Computed values

| formula | case | theory | remark | reactive adsorption energy from the gas (negative if exothermic) [eV] |
|---|---|---|---|---|
| GeCl₄ on a distorted clean cubic TaN(100) surface | coverage 0.65 per nm², reacted: split into GeCl2 (on Ta) and 2 × Cl (on Ta), 2 Ge-Cl bonds opened | rev-vdW-DF2 | the same calculation in r2SCAN+rVV10 missed its lab check; the thin slab distorts; the surface is metastable, as it has a lower form; other products may be lower | -6.28 |
| clean p(2×2) Si(100) with tilted (buckled) surface dimers and adsorbed WOCl₄ | coverage 0.85 per nm², reacted: split into WOCl2 (on Si) and 2 × Cl (on Si), 2 W-Cl bonds opened | HSE06-D3//r2SCAN+rVV10 | the same calculation in r2SCAN+rVV10 missed its lab check; other products may be lower | -4.80 |
| CO₂ on an amorphous HfO₂ film surface with [OH] = 6.7 nm⁻² | coverage 0.84 per nm², reacted: CHO3 (with OH from the surface, on Hf) | RPBE-D3//r2SCAN+rVV10 | not checked against measurements; one small patch, and a learned potential made the glass; other products may be lower | -0.13 |
| Si₂Cl₆ on the clean bixbyite Y₂O₃(111) surface | coverage 0.52 per nm², reacted: split into Si2Cl4 (on O) and 2 × Cl (on Y), 2 Si-Cl bonds opened | HSE06-D3//r2SCAN+rVV10 | not checked against measurements; other products may be lower | -7.78 |
| BCl3 adsorbed on bare Ir(111) | coverage 0.98 per nm², reacted: split into BCl2 (on Ir) and Cl (on Ir), 1 B-Cl bond opened | rev-vdW-DF2 | the same calculation in r2SCAN+rVV10 missed its lab check; other products may be lower | -1.38 |
| MoO₂Cl₂ adsorbed at the bare (101̄0) facet of AlN | coverage 1.08 per nm², reacted: split into MoO2Cl (on Al and N) and Cl (on Al), 1 Mo-Cl bond opened | HSE06-D3//r2SCAN+rVV10 | not checked against measurements; other products may be lower | -5.16 |
| InMe3 adsorbed on hydroxylated wurtzite ZnO(0001), with 5.6 bridging OH per nm² | coverage 0.92 per nm², reacted: split into InC2H6 (on O) and CH3 (on Zn), 1 In-C bond opened | r2SCAN+rVV10 | not checked against measurements; the slab has an unscreened polarization field; other products may be lower | -2.18 |
| WO₂Cl₂ on the bare copper (111) surface | coverage 1.14 per nm², reacted: split into WO2Cl (on Cu) and Cl (on Cu), 1 W-Cl bond opened | rev-vdW-DF2 | the same calculation in r2SCAN+rVV10 missed its lab check; other products may be lower | -1.29 |
| chlorotrimethylsilane on the clean Pt(111) surface | coverage 0.94 per nm², reacted: split into SiC3H9 (on Pt) and Cl (on Pt), 1 Si-Cl bond opened | r2SCAN+rVV10 | this method missed its lab check; other products may be lower | -1.49 |
| NH adsorbed on β-Si3N4(0001) with 6.0 NH2 and 6.0 NH per nm² | coverage 0.67 per nm², reacted: N2H3 (with NH2 from the surface, on Si) | HSE06-D3//r2SCAN+rVV10 | not checked against measurements; other products may be lower | -2.61 |
| atomic O adsorbed on 4H-SiC(0001), with one OH on each top Si atom | coverage 1.02 per nm², reacted: O2H (with OH from the surface, on Si) | ωB97M-V//r2SCAN+rVV10 | not checked against measurements; an idealized termination; other products may be lower | -1.37 |
| tricarbonyl(2,3-dimethylbutadiene)ruthenium adsorbed on Mo(110), with half a layer of O in threefold hollows (2×1) | coverage 0.89 per nm², reacted: split into RuC8H10O2 (on Mo and O) and CO (on Mo), 1 Ru-C bond opened | rev-vdW-DF2 | not checked against measurements; other products may be lower | -1.60 |
| H2S adsorbed on bare Ru(0001) | coverage 0.99 per nm², reacted: split into S (on Ru) and 2 × H (on Ru), 2 S-H bonds opened | r2SCAN+rVV10 | this method missed its lab check; other products may be lower | -4.11 |
| SiMe3Cl adsorbed on bare rutile TiO2(110) | coverage 0.87 per nm², reacted: split into SiC3H9 (on O) and Cl (on Ti), 1 Si-Cl bond opened | RPBE-D3//r2SCAN+rVV10 | not checked against measurements; depends on the slab's thickness; other products may be lower | -1.53 |
| HCHO on an amorphous Al₂O₃ film surface with [OH] = 7.2 nm⁻² | coverage 0.90 per nm², reacted: CH3O2 (with OH from the surface, on Al) | r2SCAN+rVV10 | not checked against measurements; one small patch, and a learned potential made the glass; the surface is metastable, as it has a lower form; other products may be lower | -1.14 |
| SiH₄ adsorbed at the bare (101̄0) facet of GaN | coverage 1.01 per nm², reacted: split into SiH3 (on N) and H (on Ga), 1 Si-H bond opened | rev-vdW-DF2//r2SCAN+rVV10 | not checked against measurements; other products may be lower | -2.29 |